* Sc₅CoAg₂ (space group Pbam, No. 55): r2SCAN meta-GGA resistivity times mean free path along worst axis 36.9 ×10⁻¹⁶ Ω m², spin polarisation of current -15 %
* Zr₂Ni₂In (space group P4₂/mnm, No. 136): r2SCAN meta-GGA resistivity times mean free path along worst axis 29.4 ×10⁻¹⁶ Ω m²
* Ni₄Pd₃Pt₂ (space group C2/m, No. 12): r2SCAN meta-GGA resistivity times mean free path along worst axis 11.9 ×10⁻¹⁶ Ω m², spin polarisation of current 48 %
* La₂Pd₁₂Si₇ (space group P3̄, No. 147): r2SCAN meta-GGA resistivity times mean free path along worst axis 33.4 ×10⁻¹⁶ Ω m²
* Sr₅Al₅Si (space group P6̄m2, No. 187): r2SCAN meta-GGA resistivity times mean free path along worst axis 41.0 ×10⁻¹⁶ Ω m²
* MgZrPt (space group Pnma, No. 62): r2SCAN meta-GGA resistivity times mean free path along worst axis 22.0 ×10⁻¹⁶ Ω m²
* Ca₄PdPt (space group P4/mmm, No. 123): r2SCAN meta-GGA resistivity times mean free path along worst axis 39.1 ×10⁻¹⁶ Ω m²
* Ti₄Fe₂Ga₅ (space group P2/m, No. 10): r2SCAN meta-GGA resistivity times mean free path along worst axis 30.0 ×10⁻¹⁶ Ω m², spin polarisation of current 25 %
* Ti₄Co₅In (space group P4/mmm, No. 123): r2SCAN meta-GGA resistivity times mean free path along worst axis 33.8 ×10⁻¹⁶ Ω m², spin polarisation of current 65 %
* FeZn₂Ga (space group I4/mmm, No. 139): r2SCAN meta-GGA resistivity times mean free path along worst axis 23.3 ×10⁻¹⁶ Ω m²
* K₄P₃ (space group Cmcm, No. 63): r2SCAN+rVV10 resistivity times mean free path along worst axis 849 ×10⁻¹⁶ Ω m²
* YRhAg₂ (space group I4/mmm, No. 139): r2SCAN meta-GGA resistivity times mean free path along worst axis 20.7 ×10⁻¹⁶ Ω m²